r2SCAN+D4 predicts that La2I3Br2 [P21/m] has a modulus of rigidity of 13 GPa and a Young modulus of 32 GPa.